DFT results

At the rigid-ion Morse (force field) level, rutile SnO2 [P42/mnm] (+2.4% biaxial strain in the (110) plane, other dimensions held) shows an E(ε) − E(0) of 22.26 meV per atom and an average in-plane stress (σ_xx + σ_yy)/2 (tensile > 0) of 11.65 GPa.
According to DFT (PBE), tetragonal SrPdZnGe2 [I-4m2] (+3% uniaxial strain along [100], other dimensions held) (remark: doubtful) has a density of states within about 0.2 eV of the Fermi energy of 0.354 states/eV per atom and an E(ε) − E(0) of 6.218 meV per atom.
According to r2SCAN meta-GGA, MnFeCo2 [Cmm2] has a net spin moment of 2.33 μ_B/atom.
According to DFT (PBEsol), rhombohedral MgY4ScFe2 [R-3m] (on the lattice of MgY4ScOs2) has a net spin moment of 0.27 μ_B/atom.
At the DFT-LDA level, a sheet of Hf2TiSe6 (+1% uniaxial strain in its plane, at right angles to a shortest lattice vector) (remark: doubtful) shows a density of states within about 0.2 eV of the Fermi energy of 0.126 states/eV per atom.
According to DFT (PBE), TaW [Cmmm] (+3% uniaxial strain along [010], other dimensions held) has a calculated bandgap of 0.00 eV.
At the MACE-MPA-0 (machine-learned potential) level, cubic Hf3ZrN4 [Pm-3m] shows a wavenumber of the lowest-lying optical phonon at the Brillouin zone centre (negative if imaginary) of 100.0 cm^-1.
At the SevenNet-0+D3(BJ) (machine-learned potential) level, ZrSi2O6 [C222] (+3.6% biaxial strain in the (001) plane) shows an E(ε) − E(0) of 13.06 meV per atom and an average in-plane stress (σ_xx + σ_yy)/2 (tensile > 0) of 3.367 GPa.
According to revPBE, monoclinic H2CdGeO4 [Pm] has a hole eff. mass (directional harmonic avg.) of 1.515 mₑ.
At the DFT (PBE) level, monoclinic Ag2Cu3NiSn2 [Pm] (-4.5% uniaxial strain along [010], other dimensions held) shows a density of states within about 0.2 eV of the Fermi energy of 0.393 states/eV per atom, an E(ε) − E(0) of 18.64 meV per atom and an applied uniaxial stress (σ > 0 for tension) of -8.688 GPa.
At the PBE+U level, LiMnPO4 [Fdd2] (remark: not the ground state) shows a maximum local spin moment of 4.542 μB. Measurements on LiMnPO4 (olivine, Pnma) find an ordered moment of 5.2 μB (for Mn, neutron diffraction).
At the HSE06@PBE level, InAl2N3 [P3m1] (on the lattice of GaAl2N3) shows a calculated bandgap of 2.77 eV.